Calculated properties

PET-OMat-S (machine-learned potential) gives Fe₂Pt₃Ni₃ (P4mm) (-2% biaxial strain parallel to (001)) a strain energy per atom of 7.258 meV atom⁻¹ and an average in-plane normal stress (+ tensile, − compressive) of -4.456 GPa.